According to GGA-PBEsol, Hf4RhZn (No. 123) (+3% biaxial strain in the (001) plane, other dimensions held) has a lowest optical phonon at the zone centre (negative if imaginary) of 55.00 cm⁻¹.
According to HSE06, Sr4YSc7O16 (No. 6) (remark: doubtful: the cell isn't fully relaxed) has an electron effective mass of 0.78 electron masses.